Ga$_2$CdPdLi$_4$ [R3m] by PET-OMAD-S (machine-learned potential) → ΔE$_f$ -0.42 eV atom⁻¹